Simulation summary

- ReSn₂NbSe₈ (space group Cm): rev-vdW-DF2 calculated bandgap energy 0.00 eV
- SrLaSi3 (space group Cmcm): HSE06 calculated bandgap energy 0.00 eV
- LaPd2Sn2 (space group C2/m): r2SCAN+SOC calculated bandgap energy 0.00 eV
- Ga₃PAs₂ (space group C2/m): r2SCAN+D3(BJ) calculated bandgap energy 0.00 eV